Computed values

Task: estimate the DFT-r2SCAN result for a (211) slab of MoNb2B2 (space group #127).
Answer: surface energy 3.28 J/m2

Task: estimate the DFT-r2SCAN result for a (20-21) slab of Al3Ca3SbSi2O14 (space group #150) (remark: may be polar).
Answer: surface energy 1.53 J/m2

Task: estimate the r²SCAN+rVV10 result for a (001) slab of ZrGeTe (space group #129).
Answer: surface energy 0.25 J/m2

Task: estimate the DFT-r2SCAN result for a (10-1) slab of SnCa3Si2O9 (space group #14).
Answer: surface energy 1.12 J/m2

Q: What does DFT-r2SCAN give for the (103) surface of FeRh4Si2 (space group Pnma)?
A: The surface energy is 2.15 J/m2.

Q: What does DFT-r2SCAN give for a (100) slab of Al4W11 (space group #136)?
A: The surface energy is 2.84 J/m2.

Q: What does DFT-r2SCAN give for the (001) surface of Ag3SbS4 (space group I-42m) (remark: may be polar)?
A: The surface energy is 0.61 J/m2.

Task: estimate the r²SCAN+rVV10 result for a (001) slab of TaScC (space group #59).
Answer: surface energy 1.45 J/m2

Task: estimate the DFT-r2SCAN result for a (01-12) slab of NiMn3Hf2 (space group #166).
Answer: surface energy 2.25 J/m2

Q: What does DFT-r2SCAN give for a (001) slab of Ga3Fe2 (space group #139)?
A: The surface energy is 1.05 J/m2.

Q: What does DFT-r2SCAN give for a (331) slab of CdMg3Se4 (space group #215)?
A: The surface energy is 0.64 J/m2.

Task: estimate the r²SCAN+rVV10 result for a (112) slab of Zn5Y2Si (space group #63).
Answer: surface energy 1.60 J/m2